[HSE06 ΔSCF on r2SCAN geometries] amorphous InGaZnO4, In atom (with a share of the trapped electrons; neighbours O at 2.14, 2.16, 2.28 and 2.58 Å; nearest metal Zn at 2.55 Å; 3.28 Å from the defect) at interstitial H (charge -1; as a hydroxyl; nearest metals Zn at 2.5 Å, Ga at 2.6 Å, Ga at 2.6 Å, Zn at 2.7 Å and In at 3.0 Å) (remark: not checked against measurements; a learned potential made the glass; it may ionize in a larger cell; metals trap two of the electrons, and in HSE06 such forms are almost never as stable as charge +1; includes a lasting rearrangement of the glass; without the cell's charged background, about 0.2 eV higher per unit of positive charge): ΔEB(In 3d) with respect to the pristine-film In average = -0.64 eV